Within GGA-PBEsol, BaMnWO6 (P312) (-2% uniaxial strain along [11-20]) is found to have a softest optical mode frequency at q = 0 (negative if unstable) of 64.96 cm-1.
Within r²SCAN, Mo5Ir (Cmmm) is found to have an average DOS within approximately ±0.2 eV of the Fermi level of 1.054 states/eV per atom.
Within BLYP, RhPdAg4 (Pmmm) is found to have an average DOS within approximately ±0.2 eV of the Fermi level of 0.530 states/eV per atom, an electron spin polarization in an energy window around EF of -27.23 % and a maximum spin magnetic moment on a single atom of 0.500 Bohr magnetons.
Within revTPSS, NbFeAs (F-43m) is found to have a formation energy from the elements of -0.52 eV/atom.
BaLaNO (R3m) (+1% isotropic strain within the (10-10) plane) was studied in TM, where its calculated E_gap equals 0.90 eV.
CrRh4 (I4/m) was studied in MGGAC, where its average DOS within approximately ±0.2 eV of the Fermi level equals 0.952 states/eV per atom, its electron spin polarization in an energy window around EF equals 24.12 % and its maximum spin magnetic moment on a single atom equals 3.062 Bohr magnetons.
Within PBEsol+D3, Ga4Ge2TeSe (I-4) is found to have an E_mix (ref. Ga2GeTe and Ga2GeSe, both I-42d) of 6.882 meV per atom.
NdCu2Ge2 (I4/mmm) was studied in MACE-MPA-0 (machine-learned potential) (remark: without LO-TO splitting), where its highest optical phonon frequency at Γ equals 220 cm-1.
ScGaAl2N4 (P3m1) was studied in r²SCAN (remark: without LO-TO splitting), where its highest optical phonon frequency at Γ equals 785 cm-1.
Within MS1, MgCd3S4 (R3m) is found to have an atomic volume of 25.0 Å³/atom.
Within HSE06, Ag2CdGeS3Se (Cm) is found to have a softest optical mode frequency at q = 0 (negative if unstable) of 39.08 cm-1.
ScVO4 (P2/c) was studied in r²SCAN, where its average electron effective mass equals 3.31 m_0.
Within rVV10, Hf2TaSe4Te2 (P3m1) is found to have a formation energy from the elements of -0.90 eV/atom.
Within r²SCAN, Fr2KLuI6 (Fm-3m) is found to have a formation energy from the elements of -1.82 eV/atom.
Ge7Sn9 (P3m1) was studied in GGA-PBEsol (remark: without LO-TO splitting), where its highest optical phonon frequency at Γ equals 245 cm-1.
Within HSE06, La3LuSe4F4 (Imm2) is found to have a calculated E_gap of 3.48 eV.